Calculated properties

| formula | space group | case | theory | remark | Seebeck coefficient at 900 K (doping 1e+18 per cm³) [μV/K] | Seebeck coefficient at 900 K (doping 1e+19 per cm³) [μV/K] | Seebeck coefficient at 900 K (doping 1e+20 per cm³) [μV/K] | Seebeck coefficient at 900 K (doping 1e+21 per cm³) [μV/K] |
|---|---|---|---|---|---|---|---|---|
| KAuS2O8 | C2/c | mobile holes (h⁺) | HSE06 + SOC | The holes are so heavy that they may hop rather than move in bands, which the calculation assumes | 784 | 586 | 386 | 182 |
| GeTe2 | I-42d | electrons | HSE06 + SOC | - | -212 | -370 | -199 | -78 |
| PtCs2H6 | Fm-3m | n-type carriers | HSE06 + SOC | - | -734 | -536 | -338 | -147 |
| V2Bi4O11 | Cm | mobile holes (h⁺) | r2SCAN + SOC | - | 734 | 536 | 338 | 145 |
| HfLi2O3 | C2/c | n-type carriers | r2SCAN + SOC | - | -676 | -478 | -289 | -133 |
| SrP2 | P2_1/c | mobile holes (h⁺) | HSE06 + SOC | - | 674 | 477 | 283 | 124 |
| MoO2Cl2·H2O | Pmn2_1 | mobile holes (h⁺) | HSE06 + SOC | - | 877 | 679 | 480 | 282 |
| Ca4Te2SeS | P2/m | n-type carriers | r2SCAN + SOC | - | -639 | -441 | -248 | -90 |